Calculated properties

Crystal, Symmetry, Theory, Remark, Result
Cr3Rb3S4Se2, "P1, no. 1", r²SCAN, doubtful, hole mass (harmonic mean over directions) 3.542 m_e
SiTi5, "Cmmm, no. 65", HSE, -, volume 16.1 Å³ per atom
O3RhSr, "Imma, no. 74", PBEsol+DMFT, -, largest lasting moment of a d shell in the paramagnet 0.503 μB; largest instantaneous moment of a d shell 1.405 μB; mass enhancement of the quasiparticles 1.520
O6SeSnSr, "P312, no. 149", vdW-DF2, -, energy of formation -1.65 eV per atom
S2SeSi2, "Cc, no. 9", MACE-MPA-0 (machine-learned potential), -, volume 31.1 Å³ per atom
FePdP, P4/nmm, SevenNet-l3i5 (machine-learned potential), -, volume 12.5 Å³ per atom
LaSnZn, "I4/mmm, no. 139", GGA-PBEsol, -, resistivity at 300 K 95.4 μΩ cm
O4SiTi, "Cmmm, no. 65", DFT-LDA, -, mean electron mass 0.83 electron masses